Calculated properties

WC-type VN [P6̄m2] by PBE => mean Fermi velocity 2.424 10⁵ m/s, shear modulus (Hill average) 258.6 GPa, Young's modulus (Hill average) 616.1 GPa, elastic constant C11 620.0 GPa, elastic constant C12 187.2 GPa, elastic constant C13 127.0 GPa; vs expt.: VN (NaCl type, Fm-3m): shear modulus = 142 GPa; VN (cubic, Fm-3m): Young's modulus = 380 GPa (298 K)
Cd3Zn [Pm-3m] by PBE (remark: doubtful) => mean Fermi velocity 13.26 10⁵ m/s
Pb₂Y [P6/mmm] by revTPSS => mean Fermi velocity 6.126 10⁵ m/s
Hg₃Na [Pm3̄m], with the lattice vectors of NaPb₃ by LDA (VWN) (remark: doubtful) => mean Fermi velocity 8.228 10⁵ m/s
L10 CuNi [P4/mmm] by LDA (VWN) => mean Fermi velocity 2.981 10⁵ m/s, Drude plasma energy (mean over directions) 5.893 eV, Drude plasma energy (in the basal plane) 6.153 eV, Drude plasma energy (along c) 5.336 eV, resistivity times mean free path, ρλ (mean over directions) 6.601 10⁻¹⁶ Ω m², resistivity times mean free path, ρλ (in the basal plane) 5.872 10⁻¹⁶ Ω m²
BiSi₃ [Im3̄m], biaxially strained by +1% in the (001) plane by r2SCAN (remark: doubtful) => mean Fermi velocity 9.316 10⁵ m/s
Mn₂PBr [R3m] by rev-vdW-DF2 => mean Fermi velocity 2.034 10⁵ m/s, largest spin moment on one atom 3.464 μB
In₂NSb [R3m], uniaxial strain ∥ [112̄0]: -0.75% by r2SCAN (remark: doubtful) => mean Fermi velocity 5.078 10⁵ m/s
simple cubic Ge by MS2 (remark: doubtful) => mean Fermi velocity 14.55 10⁵ m/s
L1₂-ordered AgPt₃ by LDA (remark: doubtful) => mean Fermi velocity 4.149 10⁵ m/s
hcp Re [P6₃/mmc] by r2SCAN (remark: doubtful) => mean Fermi velocity 5.301 10⁵ m/s
CdInLi₂ [Fm3̄m], external pressure of 2 GPa by LDA (remark: doubtful) => mean Fermi velocity 12.86 10⁵ m/s
CuTa [Cmcm] by r2SCAN (remark: doubtful) => mean Fermi velocity 3.702 10⁵ m/s
L12 Fe3Ni [Pm-3m] by PBE (remark: doubtful) => mean Fermi velocity 2.597 10⁵ m/s
CdTi [P4/nmm], with the lattice vectors of TiAg by r2SCAN (remark: doubtful) => mean Fermi velocity 3.147 10⁵ m/s
SiSn [P-3m1] by LDA (remark: doubtful) => mean Fermi velocity 4.467 10⁵ m/s
NaCl-type BiGd, biaxially strained by -0.8% in the (111) plane by LDA => mean Fermi velocity 7.222 10⁵ m/s, largest spin moment on one atom 7.039 μB
Au [Im-3m] by LDA => mean Fermi velocity 14.02 10⁵ m/s
PtCrTi₂ [Fm3̄m] by r2SCAN => mean Fermi velocity 3.002 10⁵ m/s, shear modulus (Hill average) 79.81 GPa, Young's modulus (Hill average) 211.4 GPa, elastic constant C11 362.7 GPa, elastic constant C12 120.2 GPa, elastic constant C44 59.95 GPa
ordered ZrSi₀.₅Ge₀.₅ [Pmmm], with the lattice vectors of Ti₂SiGe by r2SCAN => mean Fermi velocity 6.447 10⁵ m/s
NdSm [P6₃/mmc] by PBEsol (remark: doubtful) => mean Fermi velocity 0.582 10⁵ m/s
TaNbAsP [Imm2], +1.6% biaxial strain in the (001) plane by PBE (remark: doubtful) => mean Fermi velocity 3.216 10⁵ m/s
rock-salt TaN by MS2 => mean Fermi velocity 10.17 10⁵ m/s
La₂NP [R3̄m], (0001)-plane biaxial strain: -4.5%, cell clamped out of plane by PBEsol => mean Fermi velocity 3.503 10⁵ m/s
ordered Zr₀.₅Ti₀.₅Ge [R3̄m], uniaxial strain ∥ [0001]: -1.6% by revTPSS (remark: doubtful) => mean Fermi velocity 4.129 10⁵ m/s
NiAg3 [Pm-3m] by LDA => mean Fermi velocity 4.510 10⁵ m/s
WInO₂ [R3̄m] by PBEsol (remark: doubtful) => mean Fermi velocity 6.530 10⁵ m/s
BiLiMg [F4̄3m] by PBEsol+SOC (remark: doubtful) => mean Fermi velocity 6.518 10⁵ m/s
Zr₂PO [R3̄m], external pressure of 7.5 GPa by LAK => mean Fermi velocity 5.757 10⁵ m/s
InTlNP [R3m], external pressure of 3 GPa by r2SCAN+D3(BJ) (remark: doubtful) => mean Fermi velocity 3.636 10⁵ m/s
ScCuPCl [R3m], with the lattice vectors of CuScAsCl by LDA => mean Fermi velocity 1.898 10⁵ m/s, largest spin moment on one atom 0.000 μB
CoMnNbSc [P4mm] by PBE => mean Fermi velocity 2.884 10⁵ m/s